Relaxed structures from a DFT study of interstitial H near the interface of Al2O3 on In0.5Ga0.5As(110)

They can include metastable forms and reference structures, such as a clean host or a free molecule. Learned potentials proposed many of the starting structures, and made any amorphous part.

A periodic cell (Al60As54Ga30H5In24O90, charge +1), relaxed in r2SCAN:
263
Lattice="11.849 0 0 0 12.4576 0 0.4713 -0.3127 30.4117" pbc="T T T"
As 1.766 8.212 0.043
As 7.393 8.27 0.178
Ga 3.206 10.128 0.324
Ga 3.409 2.471 0.434
As 7.8 4.142 0.434
Ga 3.263 6.237 0.388
As 2.355 0.059 0.617
Ga 9.075 1.916 0.661
Ga 8.916 6.457 0.653
Ga 8.975 10.024 0.721
As 7.784 12.279 0.773
H 8.603 12.299 2.05
H 3.039 12.409 1.957
In 0.398 4.158 2.223
In 0.403 8.245 2.317
In 0.258 12.414 2.385
As 10.598 2.094 2.539
As 4.529 6.191 2.541
As 10.556 6.208 2.464
In 6.188 8.209 2.513
As 4.552 10.229 2.459
As 10.573 10.268 2.546
As 4.635 2.185 2.561
In 6.249 4.228 2.592
In 5.945 12.403 2.686
As 1.806 -0.032 4.532
As 1.779 4.15 4.494
As 1.822 8.242 4.529
Ga 3.156 10.325 4.537
As 7.726 -0.029 4.632
Ga 9.132 2.044 4.611
Ga 3.146 2.091 4.583
As 7.829 4.153 4.639
Ga 3.213 6.184 4.605
Ga 9.21 6.218 4.602
As 7.799 8.258 4.571
Ga 9.132 10.352 4.613
In 0.234 -0.027 6.648
In 0.215 4.115 6.617
In 0.221 8.283 6.619
In 6.151 8.269 6.639
As 4.54 10.346 6.601
In 6.128 -0.022 6.726
As 10.471 2.034 6.681
As 4.522 2.055 6.662
In 6.15 4.121 6.684
As 4.546 6.192 6.674
As 10.493 6.201 6.698
As 10.473 10.362 6.673
As 1.804 -0.03 8.736
As 1.781 4.124 8.726
Ga 3.15 6.2 8.725
As 1.791 8.282 8.711
As 7.728 8.274 8.735
Ga 3.169 10.349 8.686
Ga 9.082 10.36 8.738
As 7.715 -0.023 8.797
Ga 9.088 2.046 8.764
Ga 3.152 2.059 8.761
As 7.724 4.118 8.776
Ga 9.09 6.199 8.766
As 4.537 10.347 10.737
In 0.185 -0.028 10.819
As 10.427 2.049 10.846
In 0.192 4.112 10.835
As 4.511 6.189 10.781
In 0.185 8.284 10.807
In 6.112 8.257 10.811
As 10.416 10.355 10.807
In 6.094 -0.009 10.875
As 4.489 2.051 10.861
In 6.107 4.115 10.856
As 10.44 6.193 10.853
Ga 3.147 6.197 12.835
Ga 3.197 10.346 12.807
Ga 8.96 10.375 12.823
As 1.79 -0.066 12.896
Ga 9.026 2.055 12.919
As 1.799 4.115 12.919
Ga 9.047 6.197 12.929
As 1.794 8.283 12.873
As 7.659 8.251 12.922
As 7.635 0.012 12.983
Ga 3.145 2.025 12.976
As 7.653 4.135 12.977
In 11.875 -0.096 14.843
As 4.608 10.417 14.825
As 10.48 2.072 14.93
In 11.989 8.361 14.925
As 10.284 10.309 14.854
In 12.068 4.126 15.011
As 4.396 6.186 14.957
As 10.464 6.206 14.987
In 6.026 8.236 15.002
As 4.463 2.009 15.132
In 6.007 4.1 15.064
In 6.261 0.016 15.277
Ga 2.629 6.473 16.676
Ga 3.088 10.361 16.718
As 1.617 -0.086 16.908
As 7.9 3.889 16.944
Ga 8.916 10.287 16.917
Ga 2.798 2.034 17.005
Ga 9.013 6.071 16.981
As 1.442 8.535 17.133
Ga 9.528 1.855 17.216
As 7.554 8.096 17.162
As 1.498 4.271 17.318
As 7.812 0.014 17.431
H 4.069 10.53 17.955
H 7.142 4.001 18.251
O 3.571 6.619 18.336
O 10.286 9.964 18.313
O 10.774 2.79 18.427
O 3.37 1.425 18.914
O 9.942 5.535 18.855
O 10.4 0.45 19.095
Al 11.291 4.405 19.065
O 4.947 4.036 19.165
Al 10.925 11.321 19.236
Al 2.058 0.123 19.28
Al 3.745 5.252 19.402
Al 3.804 7.816 19.601
Al 6.982 8.419 19.627
O 5.107 8.993 19.6
Al 9.676 9.074 19.737
O 7.989 9.848 19.715
O 0.742 11.161 19.732
O 8.695 7.632 19.885
Al 11.107 1.798 19.953
Al 3.978 2.655 20.007
O 6.213 11.54 20.09
Al 8.951 5.997 20.247
O 1.052 1.346 20.262
O 2.738 4.055 20.257
Al 4.801 10.585 20.337
O 3.146 11.248 20.261
Al 6.193 3.995 20.433
O 0.671 5.679 20.439
O 2.237 8.34 20.376
O 5.885 2.279 20.474
Al 1.824 10.087 20.545
O 7.298 5.361 20.556
O 4.455 6.465 20.554
O 10.88 3.576 20.722
O 11.21 8.502 20.702
Al 6.263 0.647 20.782
O 10.006 10.712 20.799
Al 8.045 11.166 20.802
Al 0.729 7.369 20.917
O 7.99 0.491 21.144
O 6.639 7.923 21.421
Al 1.618 4.591 21.51
Al 5.872 6.304 21.638
O 10.618 1.185 21.724
O 3.49 2.108 21.694
Al 1.794 1.761 21.789
O 9.777 5.904 21.872
O 5.402 4.482 21.965
Al 11.104 9.921 22.004
O 5.206 0.388 22.122
O 4.919 10.161 22.129
Al 10.161 4.17 22.232
O 1.111 9.947 22.165
Al 8.957 1.382 22.255
O 7.68 10.458 22.443
O 1.087 3.172 22.538
O 8.687 3.121 22.627
Al 6.381 9.215 22.587
O 0.506 7.068 22.734
O 2.561 5.415 22.752
O 1.359 0.466 22.95
Al 4.765 1.963 22.998
Al 10.559 7.132 23.004
Al 11.415 0.393 23.077
O 5.125 6.59 23.211
O 10.352 8.86 23.225
O 10.965 11.22 23.335
Al 4.712 11.576 23.264
Al 4.263 5.014 23.37
O 8.855 0.419 23.75
O 11.063 4.338 23.727
Al 1.879 9.637 23.722
O 6.395 1.974 23.912
Al 1.884 6.598 23.934
O 2.815 8.165 23.879
Al 7.879 11.36 23.99
Al 7.553 3.306 24.121
O 4.211 3.393 24.074
O 3.131 10.878 24.135
O 4.053 0.727 24.204
O 6.04 8.723 24.241
Al 0.41 2.96 24.312
O 6.177 11.667 24.272
O 11.126 1.518 24.406
Al 2.304 0.511 24.458
Al 4.447 7.632 24.464
O 10.037 6.667 24.617
Al 10.649 10.024 24.64
O 6.862 4.737 24.698
O 3.534 6.009 24.941
O 0.63 9.661 24.949
O 1.996 2.174 24.976
O 8.785 10.251 25.009
Al 9.454 1.265 25.247
Al 5.983 0.725 25.252
Al 11.145 5.29 25.263
O 8.748 2.897 25.386
O 0.817 6.362 25.399
Al 3.618 2.738 25.587
O 12.029 3.81 25.867
O 7.629 0.456 26.002
Al 6.466 8.479 25.955
Al 3.218 10.936 25.973
O 1.951 12.186 25.992
O 7.425 6.976 26.118
Al 9.179 6.991 26.14
O 4.731 8.184 26.23
Al 6.757 5.271 26.337
O 4.96 1.767 26.401
O 10.713 10.34 26.425
O 4.789 11.33 26.426
O 2.92 3.938 26.742
Al 3.692 5.564 26.657
O 10.075 5.59 26.751
Al 0.584 9.909 26.811
Al 8.906 10.069 26.823
O 9.966 1.363 26.923
O 2.434 9.662 26.896
O 7.046 9.766 27.012
O 5.273 5.383 27.12
Al 1.088 6.779 27.144
Al 8.844 2.996 27.199
Al 1.251 3.657 27.276
O 9.383 8.339 27.256
O 2.804 6.901 27.438
O 7.576 4.231 27.546
O 12.066 8.241 27.582
Al 3.611 8.508 27.638
Al 1.643 0.332 27.672
Al 7.817 0.284 27.758
O 0.846 1.958 27.792
Al 5.662 10.652 27.776
O 0.631 5.24 27.949
O 8.987 11.434 28.012
O 0.483 11.454 28.027
Al 4.843 1.074 28.088
O 3.227 0.534 28.25
Al 10.999 1.834 28.243
O 7.876 1.932 28.316
O 10.288 3.465 28.322
Al 10.746 5.167 28.334
O 6.178 -0.195 28.352
Al 10.578 8.219 28.606
O 4.604 9.555 28.7
Al 10.662 11.46 28.772
Al 6.82 3.247 28.955
O 5.272 2.379 29.235
O 10.461 6.576 29.327
O 10.696 0.675 29.504
O 10.561 9.787 29.45
H 4.884 5.921 29.725
As 2.286 3.907 30.392

A periodic cell (Al60As54Ga30H5In24O90, charge -1), relaxed in r2SCAN:
263
Lattice="11.849 0 0 0 12.4576 0 0.4713 -0.3127 30.4117" pbc="T T T"
As 1.467 3.944 0.183
As 7.311 8.234 0.161
As 1.398 12.244 0.321
As 1.141 7.875 0.422
As 7.781 4.141 0.465
Ga 2.823 6.049 0.526
Ga 2.401 9.947 0.459
Ga 9.028 1.898 0.647
Ga 8.843 6.453 0.699
Ga 8.882 10.023 0.714
Ga 2.554 1.869 0.846
As 7.673 12.257 0.783
H 8.418 12.28 2.1
In 0.08 4.017 2.409
In 5.914 8.139 2.414
As 4.15 10.091 2.387
In 5.977 4.04 2.458
As 4.307 6.05 2.55
In 11.879 12.231 2.53
As 4.33 1.958 2.556
In 5.67 12.191 2.589
As 10.363 1.914 2.688
As 10.243 6.039 2.674
In 0.046 8.036 2.697
As 10.307 10.131 2.704
As 7.474 3.936 4.636
As 1.603 3.992 4.591
As 7.472 8.107 4.576
Ga 2.989 10.177 4.588
As 1.634 12.265 4.623
As 7.419 12.251 4.628
Ga 2.968 1.919 4.657
Ga 8.838 1.868 4.657
Ga 3.043 6.023 4.658
Ga 8.824 6.016 4.678
As 1.666 8.09 4.722
Ga 8.829 10.187 4.669
As 10.248 1.868 6.718
In 11.846 3.957 6.666
As 4.358 6.024 6.748
As 10.242 6.032 6.723
In 5.939 8.114 6.698
In 11.845 8.111 6.723
As 4.34 10.19 6.697
As 10.249 10.197 6.706
In 11.871 12.264 6.69
As 4.318 1.885 6.754
In 5.934 3.942 6.75
In 5.927 12.272 6.772
Ga 2.948 1.896 8.814
Ga 8.93 1.881 8.825
As 1.579 3.965 8.784
As 7.562 3.951 8.822
Ga 2.965 6.034 8.778
Ga 8.92 6.037 8.812
As 1.605 8.116 8.794
As 7.561 8.116 8.778
Ga 2.978 10.19 8.768
Ga 8.918 10.201 8.78
As 1.603 12.265 8.795
As 7.55 12.275 8.835
As 4.383 6.032 10.809
As 4.385 10.192 10.826
As 4.337 1.894 10.887
As 10.277 1.884 10.928
In 5.962 3.945 10.899
In 11.885 3.956 10.909
As 10.286 6.038 10.896
In 5.972 8.112 10.86
In 11.884 8.13 10.88
As 10.269 10.204 10.85
In 5.945 12.295 10.911
In 11.894 12.271 10.9
Ga 3.06 6.049 12.868
Ga 8.884 6.02 12.941
As 1.696 8.128 12.908
Ga 3.102 10.193 12.933
Ga 8.834 10.246 12.858
As 1.715 12.251 12.949
Ga 3.051 1.897 13.009
Ga 8.91 1.886 13.017
As 1.698 3.98 12.96
As 7.515 3.958 13.024
As 7.541 8.112 12.966
As 7.479 12.312 13.036
In 11.782 8.143 14.835
As 10.23 10.208 14.836
In 11.86 12.236 14.92
As 10.435 1.926 15.012
As 10.306 6.005 14.96
As 4.337 6.068 14.979
As 4.467 10.232 15.032
As 4.418 1.908 15.142
In 11.996 4 15.062
In 5.985 8.105 15.092
In 5.971 3.997 15.177
In 6.157 -0.121 15.358
Ga 2.557 6.348 16.669
Ga 2.745 9.946 16.768
Ga 8.945 10.249 16.928
Ga 2.816 1.968 17.02
As 7.918 3.781 17.02
Ga 8.992 5.989 17.048
As 1.661 12.233 16.986
As 1.064 8.197 17.101
As 7.59 8.045 17.204
As 1.488 4.171 17.324
As 7.808 -0.062 17.431
Ga 9.618 1.726 17.358
O 3.578 6.701 18.248
H 3.516 9.515 18.187
H 7.186 3.864 18.344
O 10.397 10.046 18.271
O 10.791 2.872 18.474
O 3.448 1.513 18.9
O 9.987 5.585 18.851
O 10.532 0.541 18.995
O 5.017 4.173 19.11
Al 11.357 4.484 19.094
Al 11.068 11.401 19.178
Al 2.169 0.194 19.32
Al 3.857 5.426 19.404
Al 3.908 8.05 19.363
Al 7.113 8.529 19.642
O 5.308 9.153 19.575
Al 9.816 9.185 19.732
O 8.128 9.956 19.679
O 0.855 11.247 19.789
O 8.843 7.746 19.881
Al 11.216 1.884 19.962
Al 4.064 2.791 19.968
O 6.351 11.665 20.084
O 2.832 4.202 20.214
O 3.301 11.326 20.198
O 1.164 1.435 20.27
Al 9.047 6.11 20.262
O 2.345 8.429 20.296
O 5.986 2.401 20.397
Al 6.285 4.125 20.363
O 0.742 5.779 20.397
O 4.602 6.699 20.411
Al 4.965 10.691 20.381
O 7.393 5.486 20.515
Al 1.981 10.159 20.535
O 11 3.679 20.745
O 11.365 8.635 20.655
O 10.148 10.832 20.748
Al 6.384 0.782 20.761
Al 8.171 11.288 20.758
Al 0.855 7.472 20.877
O 8.12 0.63 21.092
O 6.787 8.041 21.414
Al 1.709 4.712 21.484
Al 5.947 6.452 21.567
O 10.735 1.265 21.672
O 3.607 2.247 21.658
Al 1.92 1.881 21.796
O 5.448 4.634 21.859
O 9.886 6.021 21.873
Al 11.281 10.046 21.954
O 5.296 0.505 22.064
O 5.059 10.268 22.131
Al 9.08 1.507 22.224
Al 10.28 4.295 22.249
O 1.298 10.037 22.155
O 7.836 10.575 22.39
O 1.194 3.294 22.514
O 8.815 3.238 22.606
Al 6.542 9.336 22.582
O 2.674 5.532 22.708
O 0.633 7.154 22.699
O 1.495 0.601 22.969
Al 4.882 2.067 22.993
Al 10.698 7.243 23.007
Al 11.542 0.519 23.057
O 5.229 6.702 23.15
O 10.521 8.975 23.163
Al 4.835 11.701 23.245
Al 4.37 5.132 23.327
O 11.149 11.333 23.274
O 9.025 0.537 23.696
O 11.204 4.494 23.727
Al 2.069 9.754 23.72
O 2.96 8.259 23.819
O 6.515 2.065 23.879
Al 2.023 6.711 23.922
Al 8.045 11.485 23.942
O 4.343 3.518 24.033
O 4.157 0.827 24.144
Al 7.663 3.396 24.112
O 3.316 10.971 24.145
O 6.207 8.817 24.209
O 6.345 11.791 24.17
Al 0.533 3.101 24.307
O 11.253 1.66 24.363
Al 4.587 7.738 24.421
Al 2.422 0.69 24.501
O 6.998 4.859 24.643
O 10.187 6.818 24.633
Al 10.829 10.132 24.579
O 3.652 6.103 24.911
O 0.805 9.775 24.91
O 9.009 10.408 24.915
O 2.136 2.363 24.957
Al 9.568 1.373 25.228
Al 6.054 0.746 25.289
O 8.9 3.023 25.342
Al 11.301 5.443 25.278
O 0.973 6.502 25.41
Al 3.763 2.936 25.591
O 7.806 0.574 25.936
O 12.146 3.936 25.869
Al 6.583 8.595 25.951
Al 3.44 11.136 25.976
O 2.173 -0.08 26.054
O 7.585 7.11 26.103
O 4.853 8.236 26.137
Al 9.339 7.131 26.179
O 5.058 1.915 26.335
Al 6.917 5.413 26.28
O 5.041 11.666 26.279
O 10.884 10.384 26.353
Al 3.843 5.742 26.664
Al 9.112 10.197 26.746
O 3.04 4.107 26.757
O 10.261 5.733 26.767
O 2.634 9.845 26.838
Al 0.757 10.033 26.774
O 7.292 9.972 26.79
O 10.147 1.502 26.883
Al 9.066 3.175 27.146
O 5.434 5.486 27.069
Al 1.266 6.917 27.175
Al 1.373 3.76 27.27
O 9.544 8.468 27.298
O 7.813 4.428 27.477
O 2.973 7.079 27.471
O 12.24 8.379 27.616
Al 5.965 10.899 27.593
Al 8.062 0.468 27.701
Al 3.827 8.717 27.66
Al 1.835 0.404 27.831
O 0.998 2.045 27.798
O 0.556 11.553 27.94
O 0.802 5.364 27.964
O 9.182 11.558 27.958
Al 5.024 1.312 28.088
O 8.119 2.115 28.25
O 6.41 0.026 28.262
O 3.459 0.639 28.335
Al 11.143 1.937 28.263
O 10.472 3.594 28.318
O 5.134 9.63 28.316
Al 10.916 5.298 28.366
Al 10.748 8.32 28.66
Al 7.006 3.424 28.825
Al 10.804 11.55 28.83
O 5.482 2.695 28.989
H 3.194 9.245 29.29
O 10.496 6.666 29.361
O 10.706 0.793 29.517
O 10.615 9.879 29.529
H 4.324 5.856 29.759

A periodic cell (Al60As54Ga30H5In24O90, charge -1), relaxed in r2SCAN:
263
Lattice="11.849 0 0 0 12.4576 0 0.4713 -0.3127 30.4117" pbc="T T T"
As 1.793 4.463 0.097
As 1.679 8.383 0.104
As 1.367 0.788 0.241
As 7.342 8.288 0.214
Ga 2.951 10.626 0.253
H 0.376 1.974 0.375
As 7.763 4.155 0.429
Ga 3.182 6.481 0.444
Ga 9.024 1.925 0.696
Ga 8.877 6.473 0.656
Ga 8.943 10.02 0.748
Ga 3.029 2.537 0.753
As 7.729 12.281 0.82
H 8.542 12.29 2.099
In 0.285 4.244 2.276
In 0.384 8.286 2.328
In 0.158 -0.018 2.49
In 6.141 4.249 2.545
As 10.468 6.286 2.526
In 6.07 8.329 2.529
As 4.334 10.279 2.515
As 10.501 2.14 2.633
As 4.549 2.159 2.605
As 4.477 6.26 2.58
As 10.504 10.276 2.62
In 5.835 12.345 2.716
As 1.722 4.171 4.535
As 1.791 -0.03 4.563
Ga 3.089 2.11 4.631
Ga 9.027 2.096 4.646
As 7.703 4.186 4.642
Ga 3.156 6.212 4.636
Ga 9.096 6.246 4.622
As 1.764 8.261 4.584
As 7.705 8.303 4.594
Ga 3.152 10.319 4.638
As 7.647 0.007 4.656
Ga 9.053 10.38 4.651
In 0.179 -0.004 6.643
In 0.158 4.133 6.644
In 0.159 8.286 6.645
As 4.47 2.068 6.713
As 10.407 2.056 6.71
In 6.085 4.141 6.713
As 4.489 6.211 6.717
As 10.418 6.21 6.715
In 6.099 8.284 6.674
As 4.495 10.362 6.711
As 10.424 10.379 6.701
In 6.082 -0.007 6.756
As 1.739 8.287 8.745
As 1.751 -0.019 8.752
As 7.684 -0.015 8.827
Ga 3.107 2.065 8.793
Ga 9.057 2.053 8.798
As 1.735 4.133 8.757
As 7.685 4.12 8.8
Ga 3.105 6.21 8.757
Ga 9.053 6.2 8.791
As 7.697 8.278 8.763
Ga 3.119 10.356 8.751
Ga 9.051 10.367 8.76
In 12.009 -0.027 10.842
As 4.488 6.184 10.804
In 6.088 8.254 10.833
In 12.005 8.277 10.839
As 4.51 10.343 10.784
As 10.393 10.354 10.829
In 6.069 -0.013 10.9
As 4.463 2.047 10.888
As 10.399 2.047 10.889
In 6.085 4.108 10.883
In 12.015 4.108 10.868
As 10.411 6.186 10.881
Ga 3.187 10.331 12.846
Ga 8.947 10.364 12.839
As 1.785 -0.077 12.912
As 1.789 4.099 12.942
Ga 3.14 6.179 12.859
As 7.646 8.239 12.94
As 1.785 8.265 12.894
As 7.618 -0.002 13.007
Ga 3.141 2.014 13.004
Ga 9.014 2.04 12.966
As 7.637 4.119 13.006
Ga 9.031 6.18 12.954
In 11.883 -0.111 14.86
In 11.978 8.329 14.936
As 10.292 10.291 14.851
As 4.601 10.395 14.857
As 10.473 2.043 14.984
In 12.065 4.094 15.034
As 4.405 6.162 14.969
As 10.461 6.173 14.998
In 6.026 8.216 15.022
In 6.031 4.081 15.118
As 4.471 1.998 15.155
In 6.257 -0.003 15.3
Ga 2.636 6.442 16.679
Ga 3.064 10.329 16.733
As 1.626 -0.096 16.927
Ga 8.93 10.255 16.91
Ga 2.816 2.022 17.029
As 7.937 3.824 16.984
Ga 9.035 6.013 17.006
As 1.429 8.493 17.138
As 7.583 8.053 17.153
Ga 9.62 1.753 17.321
As 1.516 4.252 17.318
As 7.824 -0.032 17.437
H 4.044 10.475 17.966
H 7.156 3.993 18.271
O 3.597 6.597 18.323
O 10.325 9.963 18.279
O 10.843 2.798 18.463
O 3.397 1.417 18.916
O 9.979 5.517 18.859
O 10.47 0.463 19.035
Al 11.351 4.42 19.116
O 4.981 4.015 19.156
Al 10.971 11.315 19.209
Al 2.096 0.11 19.305
Al 3.79 5.239 19.401
Al 3.849 7.804 19.579
Al 7.027 8.403 19.603
O 5.152 8.982 19.561
Al 9.724 9.065 19.709
O 8.031 9.837 19.673
O 0.781 11.148 19.729
O 8.744 7.62 19.857
Al 11.167 1.795 19.981
Al 4.007 2.643 20.023
O 6.247 11.529 20.08
O 2.767 4.05 20.24
O 3.186 11.229 20.244
O 1.102 1.331 20.293
Al 8.989 5.989 20.252
O 2.28 8.321 20.341
Al 4.841 10.562 20.329
Al 6.235 3.965 20.421
O 0.689 5.654 20.402
O 5.916 2.25 20.455
O 7.341 5.337 20.537
O 4.51 6.458 20.525
Al 1.866 10.068 20.548
O 11.257 8.49 20.648
Al 6.275 0.623 20.81
O 10.922 3.571 20.751
O 10.055 10.706 20.752
Al 8.08 11.159 20.76
Al 0.767 7.354 20.892
O 8.015 0.483 21.124
O 6.69 7.899 21.378
Al 1.648 4.575 21.507
Al 5.922 6.281 21.611
O 10.641 1.158 21.697
O 3.527 2.118 21.707
Al 1.84 1.736 21.843
O 5.436 4.466 21.935
O 9.808 5.891 21.873
Al 11.157 9.905 21.969
O 5.168 0.359 22.102
O 1.145 9.889 22.146
O 4.975 10.113 22.091
Al 8.982 1.37 22.244
Al 10.185 4.154 22.257
O 7.762 10.43 22.385
O 1.129 3.171 22.542
Al 6.455 9.207 22.538
O 8.71 3.105 22.618
O 2.61 5.429 22.706
O 0.548 7.03 22.697
O 1.366 0.466 22.98
Al 4.798 1.933 23.033
Al 10.613 7.107 23.002
Al 11.439 0.383 23.076
O 5.174 6.565 23.173
O 10.409 8.833 23.18
Al 4.709 11.528 23.238
O 11.01 11.198 23.286
Al 4.299 4.996 23.354
O 8.903 0.394 23.717
O 11.103 4.319 23.732
Al 1.974 9.707 23.725
O 2.876 8.192 23.843
O 6.429 1.921 23.894
Al 1.942 6.614 23.908
O 3.077 11.064 23.898
Al 7.937 11.334 23.946
Al 7.553 3.261 24.122
O 4.239 3.385 24.067
O 6.142 8.685 24.17
O 6.234 11.615 24.158
O 4.139 0.763 24.291
Al 0.473 2.893 24.324
O 11.119 1.51 24.392
Al 4.504 7.63 24.396
Al 2.382 0.305 24.509
O 10.105 6.659 24.616
Al 10.728 10.001 24.593
O 6.875 4.713 24.67
O 3.567 6 24.894
O 0.701 9.65 24.918
O 8.87 10.228 24.941
O 2.027 2.068 24.953
Al 9.451 1.238 25.238
Al 5.911 0.56 25.29
Al 11.215 5.272 25.255
O 8.767 2.882 25.375
O 0.877 6.356 25.378
Al 3.642 2.639 25.548
O 12.08 3.78 25.856
Al 6.552 8.435 25.875
O 7.673 0.401 25.957
O 7.507 6.945 26.087
Al 9.258 6.976 26.147
O 4.826 8.109 26.12
O 1.98 12.181 26.144
Al 6.794 5.264 26.306
O 4.999 11.444 26.29
O 4.989 1.745 26.442
O 10.785 10.337 26.361
Al 3.733 5.537 26.609
O 2.962 3.904 26.701
O 10.146 5.569 26.744
Al 0.675 9.974 26.764
Al 9.013 10.054 26.757
Al 3.365 11.298 26.816
O 9.988 1.357 26.917
O 7.181 9.729 26.887
O 2.516 9.739 26.962
O 5.313 5.382 27.097
Al 1.151 6.8 27.128
Al 8.895 3.028 27.18
O 9.472 8.33 27.248
Al 1.3 3.651 27.254
O 2.873 6.917 27.387
O 7.632 4.258 27.523
Al 3.722 8.511 27.484
O 12.137 8.267 27.554
Al 5.885 10.67 27.642
Al 7.95 0.312 27.711
O 0.898 1.982 27.858
O 0.693 5.247 27.921
O 9.048 11.399 27.976
O 3.434 0.132 28.116
Al 1.638 0.325 28.07
Al 4.976 1.059 28.125
O 0.455 11.409 28.064
O 6.325 -0.202 28.327
Al 11.019 1.832 28.252
O 7.935 1.957 28.283
O 10.334 3.473 28.32
Al 10.812 5.173 28.339
O 4.736 9.611 28.374
Al 10.672 8.224 28.608
Al 10.664 11.435 28.824
Al 6.835 3.254 28.9
O 5.318 2.41 29.162
O 10.473 6.577 29.326
O 10.617 0.675 29.495
O 10.552 9.763 29.5
H 4.807 6.157 29.782
